{"formula": "B2 TiCo", "sg": "Pm-3m", "case": "(110) surface, 8.4 Å film", "xc": "PBE", "surface energy [J/m²]": 1.8}
{"formula": "orthorhombic Bi2 Ca1", "sg": "Cmcm, no. 63", "case": "(001) facet, 11.3-Å-thick slab", "xc": "r2SCAN", "density of states within about 0.2 eV of the Fermi level [states/eV per atom]": 0.606}